Computed values

Ag3AuIn4O8 (R-3m) by r2SCANh => calculated band gap Eg 1.63 eV
AlCdZn₂Pt₄ (Amm2) by r²SCAN => calculated band gap Eg 0.00 eV
AlAg, slab model of the (100) surface, ~9 Å thick ({110} of the parent cubic lattice) by HSE => calculated band gap Eg 0.00 eV
W₃Ti (010) surface (Immm), film thickness 6.6 Å by DFT-LDA => calculated band gap Eg 0.00 eV
AgZnPO4 (I-4), (100) surface, 12.8 Å film by HSE => calculated band gap Eg 3.78 eV
BiSc₂Y₂Te₃ (Cmmm) by LAK => calculated band gap Eg 0.00 eV
ordered Pt₃Ge₁.₅Si₀.₅ (010) surface (Amm2), film thickness 3.5 Å by HSE03 => calculated band gap Eg 0.35 eV
In₂S₃ (010) surface (Fddd), film thickness 5.4 Å by GGA-PBEsol => calculated band gap Eg 2.15 eV; vs lab value: bulk In2S3 (I41/amd): band gap = 2.1 eV
ordered Sc₀.₅In₀.₂₅Al₀.₂₅N (110) surface (P4/mmm), film thickness 11.1 Å by DFT-LDA => calculated band gap Eg 0.46 eV
Au₂InSb (R3̄m) by HSE12s => calculated band gap Eg 0.00 eV
Y2ZrAs3 (I4/mmm) by HISS => calculated band gap Eg 0.00 eV
CuHf₃C (110) surface (Cmcm), film thickness 12.6 Å by GGA-PBEsol => calculated band gap Eg 0.00 eV
Cd₂MgSSe₂ (100) surface (Cmc2₁), film thickness 6.3 Å by GGA-PBEsol => calculated band gap Eg 2.24 eV
Cu₂Ni₇ (P6̄2m) by HSE => calculated band gap Eg 0.00 eV
NiNb₈ (100) surface (I4/mmm), film thickness 9.6 Å by BEEF-vdW => calculated band gap Eg 0.00 eV
ZnSe (C2) by HSE06+D3(BJ) => calculated band gap Eg 1.61 eV; vs lab value: ZnSe (F-43m): band gap = 2.58 eV (298 K, direct)